r2SCAN+rVV10 predicts that Na₄Ca₂SnP₄ [#9] has a ΔHf of -0.77 eV per atom.

DFT-r2SCAN gives B32 LiZn a mean interband ε″ (800–2500 nm) of 22.

r2SCAN+rVV10 gives CaGaBi2 [P4/mmm] a mean atomic volume of 27.3 Å³/atom.

r2SCAN+U+rVV10 predicts that KLiCoCl₄ [#11] has a hole effective mass along the b axis of 1.1 m0, a mh* normal to the bc plane of 8.0 m0 and a c-axis hole effective mass of 24 m0.

DFT-r2SCAN predicts that Rb4Ge3B6O17 [Cc] has a ΔHf of -2.33 eV per atom.

DFT-r2SCAN gives the 193Ir Mössbauer effect in La₇Ir₅In₆Ge₃ [#174] an average isomer shift relative to Ir metal of 0.75 mm/s.

DFT-r2SCAN predicts that CaPdSn₄ [#11] has a CIELAB lightness L* of 87, a CIELAB a* of 0.00, a b* value of 3 and a colour coordinate C* (CIELAB) of 3.

DFT-r2SCAN gives YIrCu₄ [#216] a R(450 nm) of 62 %, a R(550 nm) of 58 %, a R(633 nm) of 51 % and a R(650 nm) of 56 %.